At the DFT-r2SCAN level, Ag interstitial migration in orthorhombic iridium monosilicide in Pnma (cell setting with b < a < c) shows a silver Bader net charge in the minimum-energy state of 0.05 e, a magnetic moment of Ag in the lowest-energy state of 0 μ_B, a defect relaxation volume in the ground state of 23.0 Å^3, a minimum Ag-Si distance in the ground state of 2.53 Å and a minimum Ag-Ir distance in the ground state of 2.76 Å.